Q: What does hybrid DFT (HSE06) give for the (100) face of Ga₂AlNP₂ (#119) (3.6 Å film)?
A: The E_vac − E_CBM is 3.6 eV.

Task: estimate the hybrid DFT (HSE06) result for Nb₆PtGa (#139).
Answer: electronic density of states near the Fermi level (within about 0.2 eV) 0.670 states/eV per atom

Q: What does hybrid DFT (HSE06) give for the (001) face of lanthanum orthovanadate (LaVO₄) (#88) (8.9 Å film)?
A: The IP is 7.8 eV.

Task: estimate the PBEsol+DMFT result for the (001) face of NbPtAu (#63) (4.6 Å film).
Answer: largest persistent d-electron local moment in the paramagnet 0.218 μ_B, largest instantaneous d-shell magnetic moment 1.764 μ_B and m*/m_band 1.114